Task: estimate the r2SCAN meta-GGA result for Ga2GeO5 (Cmcm, #63).
Answer: formation energy per atom -1.96 eV/atom

Task: estimate the DFT (PBEsol) result for ordered AlAs0.25Sb0.75 (Pc, #7).
Answer: formation energy per atom -0.17 eV/atom

Task: estimate the DFT-LDA result for Fe3W2As (P63/mmc, #194) (remark: doubtful: it includes the strain energy of another functional's geometry).
Answer: formation energy per atom -0.11 eV/atom

Q: What does PBEsol+D3(BJ) give for AgLiSO4 (I-4, #82)?
A: The formation energy per atom is -1.45 eV/atom.